Computed values

According to DFT-HSE06, N on O's site next to N on O's site in HfZrO4 (Pc) (polar orthorhombic phase, Hf and Zr in alternate (001) planes, charge +1, spin 1/2, on the O site with 1 Hf and 2 Zr at a mean 2.11 Å and the O site with 1 Hf and 2 Zr at a mean 2.11 Å, about C1 symmetry, nucleus: Hf with 6 O at 2.04 to 2.25 Å and 1 N at 2.34 Å, 3.18 Å from the atom with the most spin) (remark: the isotropic part lacks core polarization) has a principal ¹⁷⁷Hf hyperfine value (smallest in size) of 75.9 MHz, a principal ¹⁷⁷Hf hyperfine value (middle in size) of 76.2 MHz and a principal ¹⁷⁷Hf hyperfine value (largest in size) of 93.1 MHz. At the DFT-HSE06 level, N on O's site next to Ta on Hf's site in monoclinic HfO2 (P21/c) (charge -1, spin 1/2, on the O site with 4 Hf at a mean 2.20 Å, about C1 symmetry, nucleus: Hf with 6 O at 2.05 to 2.26 Å and 1 N at 2.12 Å, 3.34 Å from the atom with the most spin) (remark: hardly checked against measurements for such a metal; the isotropic part lacks core polarization) shows a principal ¹⁷⁷Hf hyperfine value (smallest in size) of 18.2 MHz, a principal ¹⁷⁷Hf hyperfine value (middle in size) of 19.1 MHz and a principal ¹⁷⁷Hf hyperfine value (largest in size) of 19.4 MHz.